DFT results

DFT (LDA) gives Ti4CN3 (space group R-3m, #166) (+1.5% biaxial strain in the (0001) plane, other dimensions held) a density of states N(E) averaged over approximately EF ± 0.2 eV of 0.377 states/eV per atom. MACE-MPA-0 (machine-learned potential) gives ordered Zr0.5Hf0.5O2 (space group I-4m2, #119) (on the lattice of ZrTiO4) an elastic modulus C11 of 400.4 GPa, an elastic modulus C12 of 172.6 GPa, an elastic modulus C13 of 189.4 GPa, an elastic modulus C33 of 249.9 GPa and an elastic modulus C44 of -6.81 GPa. DFT-PBEsol gives VMnAg5 (space group Cm) (+3.38% shear strain between [010] and [001]) (remark: not the ground state) a net spin moment of 0.94 μ_B/atom. DFT-r2SCAN predicts that Ni8PI (space group P-4, #81) (remark: doubtful: it includes the strain energy of another functional's geometry) has a heat of formation of 0.15 eV atom⁻¹. GFN1-xTB (tight binding) predicts that ordered W0.5Mo0.5S0.5Se1.5 (space group P3m1, #156) (+2% uniaxial strain along [11-20], other dimensions held) has a harmonic average of the effective mass of holes over crystal directions of 0.683 mₑ, a strain-induced change in total energy of 3.537 meV per atom and an axial stress under uniaxial loading (tensile positive) of 2.939 GPa. DFT (LDA) predicts that ordered Ba0.5Ca0.5RuO3 (space group P4/mmm, #123) has a density of states N(E) averaged over approximately EF ± 0.2 eV of 0.806 states/eV per atom, a spin polarization P close to the Fermi level of 10.62 % and a maximum atom-resolved spin moment of 0.637 μ_B. DFT-PBEsol predicts that Ru5Ni3 (space group Pmm2, #25) (-3.6% biaxial strain in the (001) plane) has a density of states N(E) averaged over approximately EF ± 0.2 eV of 1.131 states/eV per atom, a strain-induced change in total energy of 57.11 meV per atom and an average in-plane stress (σxx + σyy)/2 (tensile > 0) of -21.23 GPa. PBE+U gives Eu2Rh3Sn5 (space group Cmc21) a maximum atom-resolved spin moment of 6.720 μ_B. MACE-MPA-0 (machine-learned potential) gives HfWSi4 (space group F222, #22) (remark: without LO-TO splitting) a highest phonon wavenumber at q = 0 (without LO–TO splitting) of 343 1/cm. LDA (VWN) predicts that VPtSe4 (space group P2/m, #10) has a net spin moment of 0.20 μ_B/atom. DFT-PBEsol predicts that LaNbS4 (space group I-4m2, #119) (on the lattice of ErNbS4) has a density of states N(E) averaged over approximately EF ± 0.2 eV of 0.124 states/eV per atom. PBE+D3(BJ) predicts that InGaSSe (space group Pm) (-0.75% uniaxial strain along [100]) has a harmonic average of the effective mass of holes over crystal directions of 0.253 mₑ, a strain-induced change in total energy of 0.348 meV per atom and an axial stress under uniaxial loading (tensile positive) of -0.546 GPa. MACE-MPA-0 (machine-learned potential) predicts that YScMn2O6 (space group P-3m1, #164) (remark: not the ground state) has a minimum optical phonon frequency ω_min at the Γ point (imaginary modes negative) of -64.70 1/cm. r2SCAN+rVV10 predicts that InBN2 (space group Aem2, #39) has a calculated minimum vertical band gap of 2.391 eV. HSE06@PBE gives InGaS2 (space group P3m1) (on the lattice of InGaSe2) a calculated band gap Eg of 1.22 eV. DFT-r2SCAN predicts that Sn5Si7 (space group Cm, #8) (+2% biaxial strain in the (001) plane, other dimensions held) has a mean nearest-neighbour distance of 2.511 angstrom, a shortest bond length from Si to its first coordination sphere of 2.388 angstrom and a longest Si–neighbour distance in the first coordination sphere of 2.666 angstrom.